Computed values

LAK + Boltzmann transport with a constant mean free path run on L12 Al₃Sc, r2SCAN-optimized geometry (remark: the same calculation in r2SCAN missed its lab check) finished: apparent carrier density from the size of the mean Hall coefficient at 295 K = 27.0 ×10²² cm⁻³, Hall mobility at 295 K per nm of mean free path = 0.175 cm²/(V s)
HSE06 on r2SCAN geometries run on amorphous In-Zn mixed oxide with a molar In-to-Zn ratio of 2:1, O atom (bonded to 2 In and 1 Zn; to 3 In and 1 Zn without the defect; 1.82 Å from the defect) at an O vacancy holding one H (charge +1; as H on metal; the missing O was bonded to 3 In and 1 Zn; nearest metals Zn at 2.2 Å, In at 2.2 Å, In at 2.3 Å, In at 2.3 Å and Zn at 3.4 Å) (remark: such values missed their lab check; a learned potential made the glass) finished: quadrupole coupling C_Q of ¹⁷O = 4.74 MHz
optB88-vdW//rev-vdW-DF2 run on elementary step Rh(CH₃CH(CH₂)CH₃)Cl₂* + H* → RhCl₂* + CH₃CH(CH₃)CH₃* over RhAl(110) with mixed Al/Rh termination (remark: this method puts whole depositions too far uphill) finished: reaction energy (each species adsorbed separately) = -0.63 eV
r2SCAN run on amorphous InGaZnO_x (In/Ga/Zn molar ratio 10/1/1), Ga atom (bonded to 4 O; 3.90 Å from the defect) at interstitial H (charge +1; as a hydroxyl; nearest metals In at 2.5 Å, In at 2.6 Å, Zn at 2.8 Å, In at 3.1 Å and Ga at 3.3 Å) (remark: not checked against measurements; a learned potential made the glass; without the cell's charged background, about 0.2 eV higher per unit of positive charge; with the core hole its sign may differ) finished: initial-state Ga 1s binding-energy shift (relative to its element's mean in the defect-free film) = 0.45 eV, initial-state Ga 1s binding-energy shift (relative to the same atom without the defect) = 0.01 eV
r2SCAN+rVV10//rev-vdW-DF2 run on fragmentation of adsorbed CHNH₂ into NH₂ and CH adspecies on Si-terminated t-MoSi₂(112) (remark: not checked against measurements; the surface itself rearranges) finished: reaction energy (each species adsorbed separately) = -1.57 eV
optB88-vdW//rev-vdW-DF2 run on conversion of adsorbed CH₃C and adsorbed oxygen into adsorbed CH₂C and adsorbed OH on Ir(111) (remark: the same calculation in rev-vdW-DF2 missed its lab check) finished: activation barrier from the separately adsorbed reactants = 1.73 eV
r2SCAN run on NbC in Fm-3m, cleavage on the (111) plane, with a stepped cut in a cell of 6.34 × 6.34 Å at 60° (remark: not checked against measurements) finished: relaxed work of separation (both faces together, for the lowest structure found in r2SCAN) = 5.98 J/m²
r2SCAN+rVV10 run on Si0.5Ge0.5(100)-(2×1), with one Cl on each dimer atom, after adsorbing 13.1 O per nm², 1.23 nm² cell (remark: a rebuilt layer, which a real surface needn't reach; one random arrangement of the alloy; this method missed its lab check on level shifts) finished: highest occupied level of the slab's upper half (relative to vacuum) = -5.79 eV, lowest unoccupied level of the slab's upper half (relative to vacuum) = -4.52 eV
r2SCAN run on amorphous InGaZnO_x (In/Ga/Zn molar ratio 5/1/3), O atom (bonded to 3 In; 2.86 Å from the defect) at an O vacancy holding two H (charge +2; as one H on metal and a hydroxyl; the missing O was bonded to 3 In and 1 Zn; nearest metals In at 2.1 Å, In at 2.1 Å, In at 2.6 Å, Zn at 2.7 Å and In at 3.6 Å) (remark: not checked against measurements; a learned potential made the glass; includes a lasting rearrangement of the glass; without the cell's charged background, about 0.2 eV higher per unit of positive charge; with the core hole its sign may differ) finished: initial-state O 1s binding-energy shift (relative to its element's mean in the defect-free film) = -0.06 eV, initial-state O 1s binding-energy shift (relative to the same atom without the defect) = 0.46 eV
LAK on r2SCAN geometries run on amorphous InGaZnO_x (In/Ga/Zn molar ratio 2/1/1), Ga atom (bonded to 4 O; 3.23 Å from the defect) at interstitial H (charge -1; as a hydroxyl; nearest metals Zn at 2.4 Å, Zn at 2.5 Å, In at 2.6 Å, In at 2.8 Å and In at 3.0 Å) (remark: such values missed their lab check; a learned potential made the glass; metals trap two of the electrons, and in HSE06 such forms are almost never as stable as charge +1) finished: quadrupole coupling C_Q of ⁷¹Ga = 18.3 MHz
r2SCAN-D4/SMD//B3LYP-D4 run on the aqueous cleavage of the Si-O bond of Si(CH3)2(OH)-OSi(OH)3 (a cluster model of a low-k organosilicate) by HF2⁻, 3 further explicit waters, etchant at 1 mol/L, direct path with no adduct (remark: this method missed its lab check) finished: Gibbs energy of the reactant complex relative to the separated reactants (25 °C) = -9.6 kJ/mol, Gibbs energy of the transition state relative to the separated reactants (Si-F forms, Si-O breaks and H transfer, 25 °C) = 77.6 kJ/mol, Gibbs energy of the product complex relative to the separated reactants (25 °C) = -4.9 kJ/mol
rev-vdW-DF2 run on Ti(CH₃NCH₂)* on Al-terminated Al₃Ti(110) (remark: this method missed its lab check) finished: formation energy (against Ti(s), CH4(g), NH3(g) and H2(g)) = 1.36 eV
DD-RSH-CAM run on γ-InSe in R3m, Ge_Se, at the 3a Wyckoff position with 3 In nearest neighbours, average distance 2.65 Å finished: transition level above valence band (0/-1) = 0.77 eV, transition level below conduction band (0/-1) = 0.67 eV
RPBE ΔSCF on r2SCAN+rVV10 geometries run on TiN(100) (clean surface), O atom (bonded to N, and to Ti of the surface) of intact adsorbed N2O, 0.86 nm⁻² coverage (remark: its lab check passed, but had no case like this; at best metastable, as a reacted form is lower) finished: core-level O 1s binding energy (from the Fermi level, calibrated to one measured line) = 531.44 eV
r2SCAN on r2SCAN+rVV10 geometries run on (101)-oriented α-cristobalite SiO₂ with a single-silanol surface concentration of 4.9 × 10¹⁴ cm⁻², surface O atom (bonded to H and Si, and to Al of the adsorbate; 0.1 Å above the adsorbate-free surface's top heavy atom) beside intact adsorbed AlMe2F, 0.61 nm⁻² coverage finished: Bader charge of O (ground state) = -1.54 e, Bader charge of O (with the core hole, counting its charge) = -0.93 e
HSE06 on r2SCAN+rVV10 geometries run on charge-compensated Sc-doped tetragonal Hf₀.₅Zr₀.₅O₂ (P42/nmc) with Sc on 6.25% of cation sites and vacancies on 1.56% of O sites, fully relaxed Hf₁₅Zr₁₅Sc₂O₆₃ supercell, one special quasi-random structure (remark: not checked against measurements) finished: highest filled level relative to the polar Pca21 phase's (aligned at the anions) = -0.13 eV, lowest empty level relative to the polar Pca21 phase's (aligned at the anions) = 0.52 eV
RPBE on r2SCAN+rVV10 geometries run on single Na atom on freestanding 1H-WS₂ monolayer with one S vacancy in the top S layer (remark: the same calculation in r2SCAN+rVV10 missed its lab check) finished: binding energy (at its deepest site, against the free atom, positive if bound) = 1.63 eV, energy relative to the free atom (at the transition state for passing through) = 7.13 eV, energy relative to an adatom on the pristine sheet (at its deepest site) = -1.22 eV, energy relative to an adatom on the pristine sheet (at the transition state for passing through) = 7.54 eV
HSE06 run on rhombohedral ZnInGaO₄ in R3m, Si_Ga, μi = μi(pure element) for every species (remark: not checked against measurements) finished: formation energy with Fermi level in mid gap = -2.85 eV, most stable charge with Fermi level in mid gap = 1 e, formation energy with Fermi level at valence band top (charge +1) = -4.37 eV
r2SCAN+rVV10 run on TiO₂ (anatase, 8 f.u.) with 4 of the Ti sites occupied by Al and 2 of the O sites vacant, lowest-energy config. found, stress σ = 0, s.g. P1 (remark: not checked against measurements; the anatase cell is probably only metastable; the anatase cell is partly reconstructed) finished: share of O in the valence band edge = 0.96, share of Ti in the conduction band edge = 0.92, share of O in the conduction band edge = 0.07
ωB97M-V//ωB97X-D3(BJ) run on the gas-phase ion-pair formation e⁻ + AlMe(NHMe) → AlMe⁺ + NHMe⁻ + e⁻ (remark: not checked against measurements) finished: thermochemical threshold energy at 0 K = 9.85 eV
r2SCAN-D4//ωB97X-D3(BJ) run on gas-phase ion-pair formation e⁻ + SiCl2(SMe) → SiCl2⁺ + SMe⁻ + e⁻ (remark: not checked against measurements) finished: thermochemical threshold energy at 0 K = 9.77 eV
ωB97M-V//r2SCAN+rVV10 run on fluorinated α-Al2O3(0001), with 15.3 F per nm², ligand transfer F* + BCl3 → Cl* + BFCl2, which hands Cl to a top Al atom (originally bonded to 3 O and 3 F), 1.37 nm² cell (remark: not checked against measurements) finished: adsorption energy before reaction (negative if bound) = -0.32 eV, reaction energy (from the separated reactants to the separated products, in the surface's lowest form found) = 0.45 eV
RPBE + defect scattering theory run on cubic RuAl in Pm3̄m, F_Al (remark: not checked against measurements) finished: residual resistivity in the dilute limit = 5.70 μΩ cm per at.%
transition-state theory on r2SCAN+rVV10 run on a-Ta₂O₅ with an OH site density of 4.7 sites/nm², reaction C2H3O2* + H2O → AcOH + OH* at a full inhibitor layer of acetic acid (bound by AcOH + OH* → C2H3O2* + H2O; 3.9 per nm²), supercell area 1.27 nm², p_gas = 10 Pa (remark: this method missed its lab check on layers' densities and losses; includes a rearrangement of the surface; one patch of a glass that a learned potential made; the reference surface relaxed to a lower form; the slab has a lower form) finished: Arrhenius activation energy of the reaction from the adsorbed state (250 °C) = 0.18 eV, log10 of the prefactor of the reaction from the adsorbed state in s⁻¹ (250 °C) = 12.6, log10 of the rate constant of the reaction from the adsorbed state in s⁻¹ (250 °C) = 10.9
ωB97X-D3(BJ) run on exit-channel complex of the gas-phase IrF₆ + SiH₃ → IrF₅ + SiH₃F abstraction, in the S = 1 spin state finished: Ir-F distance (bond that the reaction breaks) = 2.10 Å, Ir-F Mayer bond order (bond that the reaction breaks) = 0.29, Si-F distance (bond that the reaction forms) = 1.70 Å, Si-F Mayer bond order (bond that the reaction forms) = 0.76
B3LYP-D4/C-PCM with no outer waters run on [LaF₅]²⁻ dianion in the aqueous phase, trigonal-bipyramidal coordination, total spin 0 finished: shortest bond length from La to F = 2.338 Å, longest bond length from La to F = 2.380 Å
harmonic transition-state theory on optB88-vdW//rev-vdW-DF2 run on H loss from cyclo[C(CCH)CHCHCHCH]* to the surface, giving cyclo[C(CCH)CCHCHCH]* + H*, on Al/Ir-terminated IrAl(110) (remark: the same calculation in rev-vdW-DF2 missed its lab check on barriers) finished: log10 of the forward rate constant in s⁻¹ (200 °C) = 7.7, log10 of the forward rate constant in s⁻¹ (300 °C) = 8.7, log10 of the forward rate constant in s⁻¹ (400 °C) = 9.4, log10 of the backward rate constant in s⁻¹ (300 °C, per site at unit coverages) = 6.6
rev-vdW-DF2//r2SCAN+rVV10 run on H/AlN(0001), reaction SiH4(g) + H* → SiH3* + H2(g) (exchange with a surface group; the molecule's H atom bonds to the surface group's H atom, and the rest of the molecule stays on the surface) at a surface Al atom, H-covered to 0.75 monolayer, 1.00 nm² periodic surface cell (remark: not checked against measurements) finished: adsorption energy before reaction (negative if bound) = -0.84 eV, reaction energy (from the separated reactants to the separated products) = -0.39 eV, reaction energy (from the separated reactants to the adsorbed products, before desorption) = -0.73 eV, desorption energy of the gaseous product = 0.34 eV
RPBE run on the rock-salt TiN(001) / fcc Ir(111) junction, listed from the bottom up, matched at 11:16 surface cells, strained by up to 1.8%, each crystal's close-packed rows turned from the last one's by 4° (remark: the same calculation in r2SCAN missed its lab check; an idealized interface; a lower structure may exist) finished: work of adhesion (between the lower TiN and the upper Ir) = 1.40 J/m²
B2GP-PLYP-D3(BJ)//ωB97X-D3(BJ) run on the gas-phase dissociation MoCl4(PMe3)2 → MoCl3(PMe3)2 + Cl (remark: not checked against measurements) finished: bond dissociation energy at 0 K = 3.32 eV
LDA run on tetragonal (P42/nmc) ZrO2 with Bi on 6.25% of the cation sites and compensating vacancies on 1.56% of the O sites, stress-free, one quasi-random Zr30Bi2O63 cell (remark: the same calculation in r2SCAN+rVV10 missed its lab check) finished: energy relative to the polar Pca21 phase = -5.3 meV per formula unit
r2SCAN-D4//ωB97X-D3(BJ) run on formation of the MoCl₄⁺/S⁻ ion pair in electron collisions with free MoSCl₄ molecules (remark: not checked against measurements) finished: thermochemical threshold energy at 0 K = 9.57 eV